formula	symmetry	theory	result
tetragonal NiPd12Pt3	P4/mmm	DFT (r2SCAN)	⟨V_Bader⟩(Ni) 11.2 Å³; ⟨V_Bader⟩(Pd) 14.6 Å³; ⟨V_Bader⟩(Pt) 16.9 Å³
tetragonal Mn3Ga2Cr12Se24	I-4m2	DFT (r2SCAN)	⟨V_Bader⟩(Mn) 15.2 Å³; ⟨V_Bader⟩(Ga) 15.4 Å³; ⟨V_Bader⟩(Cr) 10.8 Å³; ⟨V_Bader⟩(Se) 28.5 Å³
orthorhombic Co5In6	Immm	DFT (r2SCAN)	⟨V_Bader⟩(Co) 14.3 Å³; ⟨V_Bader⟩(In) 18.2 Å³
orthorhombic Ag6Zn6Bi	Immm	DFT (r2SCAN)	⟨V_Bader⟩(Ag) 18.3 Å³; ⟨V_Bader⟩(Zn) 13.8 Å³; ⟨V_Bader⟩(Bi) 25.8 Å³